Calculated properties

PET-OMat-S (machine-learned potential) run on tetragonal Ga2PdCaGe [I4mm] (remark: without LO-TO splitting) finished: maximum zone-center phonon frequency (no LO-TO splitting) = 216 cm-1
HSE06+D3 run on Bi4Sb2S3 [P-3m1], +2.25% biaxial strain in the (0001) plane, other dimensions held finished: calculated min. direct gap = 0.929 eV, energy difference ΔE with respect to the unstrained lattice = 10.27 meV/atom, mean in-plane normal stress in the tension-positive convention = 2.480 GPa
DFT-r2SCAN run on rhombohedral AgLa2C [R-3m] finished: cell volume per atom = 25 Å³/atom
DFT-PBEsol run on tetragonal NbTiLa2Ge2 [P-4m2], +2% biaxial (001) strain at constant perpendicular cell length (remark: without LO-TO splitting) finished: maximum zone-center phonon frequency (no LO-TO splitting) = 243 cm-1
TM run on monoclinic ZnMgK2STe2 [Cm] finished: effective mass of electrons = 0.24 m₀
DFT-PBEsol run on hexagonal ZnLuMg [P-62m], at the lattice parameters of MgLaZn finished: nearest-neighbor distance averaged over all atoms = 2.931 Å, ⟨dNN⟩ (Lu site, 15-fold coordination) = 3.478 Å
DFT-PBEsol run on orthorhombic Mn2LaGe2N [Cmmm] finished: K0 = 122 GPa
r2SCAN+SOC run on tetragonal SnCuPdAu [I-4m2] finished: average DOS within approximately ±0.2 eV of the Fermi level = 0.353 states/eV per atom, mean Fermi velocity ⟨vF⟩ = 9.795 10⁵ m/s
DFT-HSE06 run on tetragonal HgSr2O3 [I4/mmm] finished: cell volume per atom = 16 Å³/atom
DFT-r2SCAN run on trigonal Cd2CaO3 [P-3m1] finished: cell volume per atom = 13 Å³/atom
TM run on cubic RhMnTe [F-43m] finished: formation energy per atom = -0.2 eV atom⁻¹
DFT-HSE06 run on monoclinic Sn2PbCaTe4 [P2/m] (remark: doubtful: it includes the strain energy of another functional's geometry) finished: formation energy per atom = -0.7 eV atom⁻¹